First-principles data

CoCp2 adsorbed on bare β-Si3N4(0001), coverage 0.67 per nm², intact by r2SCAN+rVV10 (remark: partly dissociated, with a bond stretched by over 18%; the surface is metastable, as it has a lower form) -> Q$_{Bader}$(adsorbate), net -0.23 e, vacuum level shift upon adsorption -1.48 eV, unsigned net spin moment of the adsorbate by Hirshfeld population analysis 0.77 μB
hydroxylated rutile SnO2(110), with 4.7 terminal OH and 4.7 bridging OH per nm², ordered monolayer of the aminosilane C16H37NSi (O-H* + R-SiMe2(NMe2) → O-SiMe2R* + HNMe2, R = dodecyl), 3.11 molecules per nm², 2 per cell by BEEF-vdW on rev-vdW-DF2 geometries (remark: this kind of calculation missed its lab check; sensitive to the slab's thickness; such changes were mostly too negative) -> ΔΦ (vacuum level shift, no band bending) -0.36 eV
a-Ga-Zn-O (cation ratio Ga:Zn = 1:2), O atom (bonded to 1 Ga and 3 Zn at 1.93 to 2.07 Å), defect-free, quenched sample 7 by r2SCAN (remark: such values missed their lab check; a learned potential made the glass) -> ¹⁷O NMR quadrupolar coupling parameter C_Q -1.38 MHz, η$_{Q}$ 0.37
Pca2₁ ZrO$_{2}$ with 3.12% V on cation sites and 1.56% N on anion sites, stress-free, one quasi-random Zr31VO63N cell by HSE06 (remark: not checked against measurements) -> theoretical bandgap (counting any defect levels) 4.00 eV
polar orthorhombic HfO$_{2}$ (Pca2$_{1}$, orthorhombic), complex of carbon substituting for oxygen and zirconium substituting for hafnium (CO–ZrHf), charge +1, spin 1/2, on the O site with 4 Hf at a mean 2.18 Å, about C1 symmetry, nucleus: Hf with 6 O at 2.02 to 2.35 Å and 1 C at 2.52 Å, 2.52 Å from the atom with the most spin by DD-PBE0 on HSE06 geometries (remark: the electron may be partly the host's own) -> Voronoi spin population of the atom 0.038 electrons
reaction Ti(CH3CH(CH2)O)* → Ti* + CH3CH(CH2)O* on Si/Ti-terminated C54-TiSi2(131) (axes a < b < c) by rev-vdW-DF2 (remark: this method missed its lab check) -> energy barrier for the surface reaction from the adsorbed initial state 0.87 eV
interfacial S at coincident Cu(111)/Mo(110), one solute atom per 1.11 nm², matched at 10:8 surface cells, rotated by 5.3°, Mo strained by 0.3% and -1.7% by RPBE (remark: not checked against measurements; an idealized interface, with no sites tried inside the Mo) -> minimum segregation energy over all sites, relative to a substitutional site in bulk Cu (negative if bound) -0.83 eV
non-crystalline In$_{2}$O$_{3}$, In atom (neighbours O at 2.07, 2.08, 2.12, 2.17 and 2.21 Å; nearest metal In at 3.12 Å; 2.23 Å from the defect) at an O vacancy (charge +2; the missing O was bonded to 3 In; nearest metals In at 2.0 Å, In at 2.1 Å, In at 2.2 Å, In at 3.4 Å and In at 3.6 Å) by LAK ΔSCF on r2SCAN geometries (remark: not checked against measurements; a learned potential made the glass; without the cell's charged background, about 0.2 eV higher per unit of positive charge) -> ΔE$_{B}$(In 3d) with respect to the pristine-film In average 0.05 eV